DFT results

crystal & space group & case & functional & result \\
\hline
Al5Co2 & P6_3/mmc & - & TM & N(E) within ~0.4 eV of EF 0.285 states/eV per atom \\
Ti2TaNb8 & C2/m & (110) surface, 8.6 Å film & r²SCAN & N(E) within ~0.2 eV of EF 1.343 states/eV per atom \\